Computed values

We ran G0W0@r2SCAN on TaLi2NaTe4 (space group P-42m, #111) and found that its calculated excess of the least direct gap over the band gap by G0W0, before the exciton is 0.26 eV.
When Fe2LiF6 (space group P312, #149) is calculated with r2SCAN+U, the calculated band gap is 0.93 eV.
We ran HSE06 on lithium aluminum ditelluride (space group I-42d, #122) and found that its energy of formation is -0.86 eV/atom.
When Cu2MgO4 (space group P-1) is calculated with LDA, the density is 4.78 g/cm³ and the states at Fermi level is 0.17 per eV per atom.